First-principles data

InVO2(SeO3)2 (space group Pm) by r²SCAN -> elastic bulk modulus 37 GPa
NaO2 (space group Pnnm) by r²SCAN -> centroid of the phonon DOS 298 1/cm, Debye characteristic temperature from the first moment of the phonon spectrum 571 K, largest phonon band gap 894 1/cm, zero-point energy 55.4 meV/atom, specific heat at constant volume at 298 K 1.14 J g⁻¹ K⁻¹